First-principles data

crystal; space group; case; functional; cleavage energy [J/m^2]
MgPbO2; P4mm; 2D slab, thickness of 4 layers; DFT (LDA); 0.33